Calculated properties

formula  symmetry  method  result  expt.
Ga2CO  P-6m2  SevenNet-l3i5 (machine-learned potential)  C$_{44}$ 78.34 GPa; polycrystalline Poisson's ratio ν (Hill average) 0.336; speed of sound (longitudinal, polycrystalline) 6.489 km s⁻¹; polycrystalline shear wave velocity 3.223 km s⁻¹; Debye characteristic temperature from elastic data 472.2 K  -
akimotoite (MgSiO3)  R-3  PET-MAD-S 1.6+D3(BJ) (machine-learned potential)  C$_{44}$ 112.1 GPa; polycrystalline Poisson's ratio ν (Hill average) 0.228; speed of sound (longitudinal, polycrystalline) 10.08 km s⁻¹; polycrystalline shear wave velocity 5.988 km s⁻¹; Debye characteristic temperature from elastic data 961.0 K  C44 106 GPa (ilmenite structure, 298 K), Poisson's ratio 0.24 (akimotoite), longitudinal speed of sound 10.1 km/s (akimotoite), transverse speed of sound 5.89 km/s (ilmenite, 298 K, isotropic average from elastic moduli), Debye temperature 943 K (ilmenite, from elastic constants, from room-temperature mean sound velocity)
ordered Zr$_{0.5}$Hf$_{0.5}$C  P4/mmm  PET-OMAD-S (machine-learned potential)  C$_{44}$ 115.0 GPa; polycrystalline Poisson's ratio ν (Hill average) 0.231; speed of sound (longitudinal, polycrystalline) 6.563 km s⁻¹; polycrystalline shear wave velocity 3.883 km s⁻¹; Debye characteristic temperature from elastic data 552.0 K  -
hcp platinum  -  MEAM (force field)  C$_{44}$ 67.00 GPa; polycrystalline Poisson's ratio ν (Hill average) 0.380; speed of sound (longitudinal, polycrystalline) 4.245 km s⁻¹; polycrystalline shear wave velocity 1.869 km s⁻¹; Debye characteristic temperature from elastic data 254.4 K  Pt (Fm-3m): transverse speed of sound 1730 m/s (293 K), Debye temperature 234 K (bulk value, not surface); Pt (fcc, Fm-3m): Poisson's ratio 0.39 (293 K), longitudinal speed of sound 4080 m/s (293 K)
RuRhCo$_8$  P3m1  MACE-MPA-0 (machine-learned potential)  C$_{44}$ 82.33 GPa  -
2H-aluminum nitride  -  MACE-MPA-0 (machine-learned potential)  C$_{44}$ 101.4 GPa; polycrystalline Poisson's ratio ν (Hill average) 0.246; empirical-model Hv 16.22 GPa; speed of sound (longitudinal, polycrystalline) 10.00 km s⁻¹; polycrystalline shear wave velocity 5.805 km s⁻¹; Debye characteristic temperature from elastic data 870.9 K  C44 124.6 GPa (single crystal, ultrasonic pulse-echo), Poisson's ratio 0.239 (wurtzite), Vickers hardness 1200 kgf/mm² (hexagonal), longitudinal speed of sound 11.27 km/s, transverse speed of sound 6.27 km/s (ceramic, hot pressed, 1% porosity), Debye temperature 680 °C (wurtzite)
Mn$_5$HgTe$_6$  P3m1  MACE-MPA-0 (machine-learned potential)  C$_{44}$ 10.95 GPa  -
ordered Ga$_{0.5}$In$_{0.5}$Bi  P3m1  PET-MAD-S 1.6 (machine-learned potential)  C$_{44}$ 14.26 GPa; polycrystalline Poisson's ratio ν (Hill average) 0.294; speed of sound (longitudinal, polycrystalline) 2.932 km s⁻¹; polycrystalline shear wave velocity 1.585 km s⁻¹; Debye characteristic temperature from elastic data 160.6 K  -
PrLuAgZn  P4mm  SevenNet-l3i5 (machine-learned potential)  C$_{44}$ 28.08 GPa; polycrystalline Poisson's ratio ν (Hill average) 0.332; speed of sound (longitudinal, polycrystalline) 3.304 km s⁻¹; polycrystalline shear wave velocity 1.657 km s⁻¹; Debye characteristic temperature from elastic data 191.8 K  -
Pt$_6$InSb  P4/mmm  PET-MAD-S 1.6 (machine-learned potential)  C$_{44}$ 64.75 GPa; polycrystalline Poisson's ratio ν (Hill average) 0.355; speed of sound (longitudinal, polycrystalline) 3.719 km s⁻¹; polycrystalline shear wave velocity 1.761 km s⁻¹; Debye characteristic temperature from elastic data 232.1 K  -
Na$_5$AuSb$_2$  R-3m  MACE-MPA-0 (machine-learned potential)  C$_{44}$ 3.35 GPa; polycrystalline Poisson's ratio ν (Hill average) 0.350  -
InC  Fm-3m  DFT (PBEsol)  C$_{44}$ 57.17 GPa; polycrystalline Poisson's ratio ν (Hill average) 0.303; speed of sound (longitudinal, polycrystalline) 5.410 km s⁻¹; polycrystalline shear wave velocity 2.875 km s⁻¹; Debye characteristic temperature from elastic data 401.4 K  -
hexagonal-diamond germanium  -  DFT (PBE)  C$_{44}$ 35.18 GPa; polycrystalline Poisson's ratio ν (Hill average) 0.210; empirical-model Hv 6.548 GPa; speed of sound (longitudinal, polycrystalline) 4.844 km s⁻¹; polycrystalline shear wave velocity 2.935 km s⁻¹; Debye characteristic temperature from elastic data 335.0 K  Ge (Fd-3m): Poisson's ratio 0.279, longitudinal speed of sound 5400 m/s (low frequency); Ge (cubic, Fd-3m): transverse speed of sound 3.207 km/s (0 K); Ge (diamond, Fd-3m): Knoop hardness 780 kgf/mm², or 7.65 GPa (300 K), Debye temperature 374 K (300 K)
LaNbC$_2$  P4/mmm  MACE-MPA-0 (machine-learned potential)  C$_{44}$ 96.18 GPa; polycrystalline Poisson's ratio ν (Hill average) 0.278; speed of sound (longitudinal, polycrystalline) 6.434 km s⁻¹; polycrystalline shear wave velocity 3.570 km s⁻¹; Debye characteristic temperature from elastic data 481.1 K  -
Sc$_2$LaAlO$_6$  R3  SevenNet-0 (machine-learned potential)  C$_{44}$ 64.93 GPa; polycrystalline Poisson's ratio ν (Hill average) 0.299; speed of sound (longitudinal, polycrystalline) 7.239 km s⁻¹; polycrystalline shear wave velocity 3.878 km s⁻¹; Debye characteristic temperature from elastic data 566.9 K  -
B2 MgAu  Pm-3m  DFT (PBEsol)  C$_{44}$ 58.19 GPa  -
sudovikovite (platinum diselenide)  -  rev-vdW-DF2  C$_{44}$ 36.41 GPa  -
9R-ZnS  R3m  Stillinger-Weber (force field)  C$_{44}$ 20.57 GPa  -
AgCuAl$_2$  P3m1  SevenNet-0 (machine-learned potential)  C$_{44}$ 32.33 GPa; polycrystalline Poisson's ratio ν (Hill average) 0.376; speed of sound (longitudinal, polycrystalline) 4.780 km s⁻¹; polycrystalline shear wave velocity 2.135 km s⁻¹; Debye characteristic temperature from elastic data 288.3 K  -
Ta2NbN3  P-6  DFT (PBE)  C$_{44}$ 179.8 GPa; polycrystalline Poisson's ratio ν (Hill average) 0.248; speed of sound (longitudinal, polycrystalline) 6.671 km s⁻¹; polycrystalline shear wave velocity 3.860 km s⁻¹; Debye characteristic temperature from elastic data 564.9 K  -
wurtzite HgTe  P63mc  DFT (PBEsol)  C$_{44}$ 11.04 GPa; polycrystalline Poisson's ratio ν (Hill average) 0.359; speed of sound (longitudinal, polycrystalline) 2.773 km s⁻¹; polycrystalline shear wave velocity 1.301 km s⁻¹; Debye characteristic temperature from elastic data 133.6 K  HgTe (F-43m): Poisson's ratio 0.35 (290 K, Hill average from single-crystal stiffnesses), longitudinal speed of sound 2.76 km/s (298 K), Debye temperature 147 K
InBAsSb  R3m  PBE+D3(BJ)  C$_{44}$ 33.19 GPa; polycrystalline Poisson's ratio ν (Hill average) 0.257; empirical-model Hv 6.067 GPa; speed of sound (longitudinal, polycrystalline) 4.625 km s⁻¹; polycrystalline shear wave velocity 2.643 km s⁻¹; Debye characteristic temperature from elastic data 306.3 K  -
fcc gold  -  DFT (PBE)  C$_{44}$ 39.36 GPa; polycrystalline Poisson's ratio ν (Hill average) 0.421; speed of sound (longitudinal, polycrystalline) 3.103 km s⁻¹; polycrystalline shear wave velocity 1.148 km s⁻¹; Debye characteristic temperature from elastic data 147.5 K  C44 42 GPa (fcc), Poisson's ratio 0.42 (fcc, as drawn), longitudinal speed of sound 3240 m/s (293 K, hard drawn), transverse speed of sound 1200 m/s, or 1.2 km/s (293 K, hard-drawn), Debye temperature 170 K (fcc, 298 K)
ScInO$_3$  R32  MACE-MPA-0 (machine-learned potential)  C$_{44}$ 68.10 GPa; polycrystalline Poisson's ratio ν (Hill average) 0.313; speed of sound (longitudinal, polycrystalline) 6.789 km s⁻¹; polycrystalline shear wave velocity 3.544 km s⁻¹; Debye characteristic temperature from elastic data 506.7 K  -
ScYN$_2$  P4/mmm  MACE-MPA-0 (machine-learned potential)  C$_{44}$ 149.0 GPa  -
Li$_4$Au$_2$GaPb  R3m  MACE-MPA-0 (machine-learned potential)  C$_{44}$ 19.97 GPa  -
NiFe$_9$  P-6m2  MACE-MPA-0 (machine-learned potential)  C$_{44}$ 35.47 GPa; polycrystalline Poisson's ratio ν (Hill average) 0.185; speed of sound (longitudinal, polycrystalline) 4.018 km s⁻¹; polycrystalline shear wave velocity 2.497 km s⁻¹; Debye characteristic temperature from elastic data 370.6 K  -
TiMoN$_2$  P3m1  PET-OMat-S (machine-learned potential)  C$_{44}$ 2.79 GPa; polycrystalline Poisson's ratio ν (Hill average) 0.458  -
Pd$_4$Ga$_3$Si  R3  PET-MAD-S 1.6 (machine-learned potential)  C$_{44}$ 50.04 GPa; polycrystalline Poisson's ratio ν (Hill average) 0.343; speed of sound (longitudinal, polycrystalline) 4.637 km s⁻¹; polycrystalline shear wave velocity 2.265 km s⁻¹; Debye characteristic temperature from elastic data 310.6 K  -
ordered Ga$_{0.75}$Al$_{0.25}$As$_{0.75}$Sb$_{0.25}$  P3m1  PET-OMat-S (machine-learned potential)  C$_{44}$ 27.29 GPa; polycrystalline Poisson's ratio ν (Hill average) 0.251; empirical-model Hv 4.806 GPa; speed of sound (longitudinal, polycrystalline) 4.487 km s⁻¹; polycrystalline shear wave velocity 2.587 km s⁻¹; Debye characteristic temperature from elastic data 290.8 K  -
K$_2$Zn$_3$N$_2$Te  P6/mmm  MACE-MPA-0 (machine-learned potential)  C$_{44}$ 6.59 GPa  -
Li$_3$Ge  Fm-3m  DFT (PBE)  C$_{44}$ 42.96 GPa; polycrystalline Poisson's ratio ν (Hill average) 0.213  -